r2SCAN meta-GGA run on tetragonal GaHg2CuS4 (No. 82) (remark: may be too low, without LO-TO splitting) finished: highest phonon frequency = 354 cm-1
r2SCAN meta-GGA run on orthorhombic ScLa3O6 (No. 36) finished: volume = 16.3 Å³/atom
r2SCAN meta-GGA run on monoclinic Fe2Ba2LiN3 (No. 15), at 300 K finished: frequency below which heat is carried in 100 nm grains (50%) = 57 cm-1, frequency below which heat is carried in 100 nm grains (90%) = 169 cm-1
r2SCAN+U and HSE06 run on O3-NaVS2 (R-3m) finished: static dielectric constant = 12.2